[MACE-MPA-0+D3(BJ) (machine-learned potential)] SrRuTeO6 (space group No. 149), under uniaxial strain of -2.4% in the [0001] direction: lowest zone-center optical phonon frequency (negative if imaginary) = 127.3 1/cm
[HSE06] Ag2ZnSiS3Se (space group Cm): lowest zone-center optical phonon frequency (negative if imaginary) = 48.95 1/cm